r2SCAN meta-GGA gives K$_5$SiN$_3$ [P$\bar{6}$2m] a net moment of 0.00 μB per atom. r2SCAN+rVV10 predicts that La$_2$SiN$_2$S$_2$ [P$\bar{1}$] has a net moment of 0.00 μB per atom. r2SCAN+rVV10 predicts that K$_2$ReCl$_2$F$_4$ [P$\bar{1}$] has a net moment of 0.00 μB per atom. HSE06+D3 predicts that La$_3$MoS$_6$ [Pnnm] has a net moment of 0.00 μB per atom. r2SCAN meta-GGA predicts that Ti2ZnBaN4 [P213, cubic] has a net moment of 0.00 μB per atom. GGA-PBEsol predicts that ZrNb$_3$Fe$_8$ [P3m1] (remark: the magnetic order is undecided) has a net moment of 0.15 μB per atom. r2SCAN meta-GGA gives LaYb$_2$N$_3$ [P4mm] (remark: the magnetic order is undecided) a net moment of 0.00 μB per atom. r2SCAN meta-GGA predicts that Sr$_2$MnO$_3$ [Pca2$_1$] has a net moment of 0.00 μB per atom. r2SCAN+rVV10 predicts that V$_2$MoS$_6$ [P6$_3$/mcm] (remark: the magnetic order is undecided) has a net moment of 0.18 μB per atom. r2SCAN meta-GGA predicts that MoBe$_2$C$_2$ [P6$_3$/mmc] has a net moment of 0.00 μB per atom. r2SCAN+U predicts that YFeSc$_2$O$_6$ [Ibca] has a net moment of 0.00 μB per atom. r2SCAN+rVV10 gives PtWSe$_3$ [P2$_1$/c] a net moment of 0.00 μB per atom. r2SCAN meta-GGA predicts that Sr2LaTaO6 [P1] has a net moment of 0.00 μB per atom. r2SCAN meta-GGA gives LaMnNiSi$_2$ [P4/nmm] a net moment of 0.00 μB per atom. r2SCAN meta-GGA gives GdIn$_3$O$_6$ [P2$_1$2$_1$2$_1$] (remark: the magnetic order is undecided) a net moment of 0.00 μB per atom. r2SCAN+rVV10 gives InAl$_3$O$_6$ [C2/c] a net moment of 0.00 μB per atom. r2SCAN meta-GGA predicts that Zr5B4 [Pnma] has a net moment of 0.00 μB per atom. r2SCAN meta-GGA gives HfTa$_2$W$_4$ [C2/m] a net moment of 0.00 μB per atom. r2SCAN+U gives Gd$_2$Ni$_2$O$_5$ [P$\bar{1}$] (remark: the magnetic order is undecided) a net moment of 0.33 μB per atom. r2SCAN+rVV10 gives RuV$_2$O$_7$ [I$\bar{4}$2d] a net moment of 0.00 μB per atom. r2SCAN+rVV10 gives LiO$_3$ (lithium ozonide) [Imm2] a net moment of 0.00 μB per atom. r2SCAN+U predicts that Fe4Cu3NdO12 [Im-3, cubic] (remark: 4f moments left out) has a net moment of 0.00 μB per atom. r2SCAN+rVV10 predicts that Bi2S5 [P-1] has a net moment of 0.00 μB per atom. r2SCAN+rVV10 predicts that MgAuInSe$_2$ [P$\bar{3}$m1] has a net moment of 0.00 μB per atom. r2SCAN+rVV10 predicts that Pd5Te3 [P321] has a net moment of 0.00 μB per atom. r2SCAN+rVV10 gives Ag$_2$HfSiO$_5$ [Pna2$_1$] a net moment of 0.00 μB per atom. r2SCAN+rVV10 predicts that NaBi$_2$InSe$_4$ [R$\bar{3}$m] has a net moment of 0.00 μB per atom. r2SCAN meta-GGA predicts that Nb$_4$VN$_6$ [P6$_3$22] has a net moment of 0.10 μB per atom. r2SCAN+U predicts that BaNiInO$_4$ [P2/m] has a net moment of 0.00 μB per atom. r2SCAN meta-GGA gives AgFeS2 [I-42d] a net moment of 0.00 μB per atom. r2SCAN meta-GGA gives YCo$_3$Si [I4mm] a net moment of 0.00 μB per atom. r2SCAN+rVV10 predicts that PtGeBr4 [P-1] has a net moment of 0.00 μB per atom.